DFT results

| Formula | Symmetry | Method | Vzz(Si) [×10²¹ V/m²] | Asymmetry parameter η of the Si EFG tensor |
|---|---|---|---|---|
| rhombohedral Pr4Si3S12 | R3c | DFT-r2SCAN | 1.98 | 0.77 |